{"compound": "CaSiO2S", "space_group": "P4mm", "method": "PBEsol", "remark": "without LO-TO splitting", "highest zone-center phonon frequency [cm-1]": 616}
{"compound": "SnCo2Mn", "space_group": "Fm-3m", "system": "+3% axial strain in the [110] direction", "method": "PBEsol", "remark": "without LO-TO splitting", "highest zone-center phonon frequency [cm-1]": 256}
{"compound": "PbTe2", "space_group": "I4/mcm", "system": "+6.75% shear strain between [110] and [001]", "method": "GFN1-xTB (tight binding)", "remark": "without LO-TO splitting", "highest zone-center phonon frequency [cm-1]": 226}
{"compound": "AlGa2As3", "space_group": "P3m1", "system": "external pressure of 1 GPa", "method": "PBEsol", "remark": "without LO-TO splitting", "highest zone-center phonon frequency [cm-1]": 369}
{"compound": "ZnMgLi2N2", "space_group": "R3m", "method": "PET-OMat-S (machine-learned potential)", "remark": "without LO-TO splitting", "highest zone-center phonon frequency [cm-1]": 535}
{"compound": "ordered Cs0.75Rb0.25I", "space_group": "Cmmm", "system": "at the lattice parameters of Cs3RbBr4", "method": "PBEsol", "remark": "without LO-TO splitting", "highest zone-center phonon frequency [cm-1]": 107}
{"compound": "Pt3SnS8", "space_group": "C2/m", "method": "rVV10", "remark": "without LO-TO splitting", "highest zone-center phonon frequency [cm-1]": 327}
{"compound": "GaCuRhCa2", "space_group": "Imm2", "system": "external pressure of 1 GPa", "method": "HSE06", "remark": "without LO-TO splitting", "highest zone-center phonon frequency [cm-1]": 235}